First-principles data

CuNbSi (P4/nmm, tetragonal) by r2SCAN meta-GGA -> mean Bader effective charge QB of Nb 0.95 e, mean Bader effective charge QB of Cu -0.24 e, mean Bader effective charge QB of Si -0.70 e
Zr2GeN (P6_3/mmc, hexagonal) by r2SCAN meta-GGA -> g(EF) 0.39 per eV per atom